First-principles data

crystal & space group & theory & remark & result \\
\hline
intermetallic Ba3Sc4Sn4 & #139 & r2SCAN & - & largest atomic moment 0.33 μB; magnetisation 0.00 T; size of the spin polarisation at Fermi level 0.0 %; lead of parallel spins over the best other order -14 meV per magnetic atom \\
ZrNiSiAs & P4/nmm & r2SCAN & the magnetic order is undecided & largest atomic moment 0.39 μB; magnetisation 0.08 T; size of the spin polarisation at Fermi level 68 %; lead of parallel spins over the best other order 0.0 meV per magnetic atom \\
uranium tetraaluminide (UAl4) & #65 & r2SCAN & - & largest atomic moment 2.27 μB; magnetisation 0.00 T; size of the spin polarisation at Fermi level 0.0 %; lead of parallel spins over the best other order -119 meV per magnetic atom \\
Eu2SeF2 & I4/mmm & r2SCAN & the magnetic order is undecided & largest atomic moment 6.74 μB; magnetisation 1.63 T; lead of parallel spins over the best other order 0.0 meV per magnetic atom \\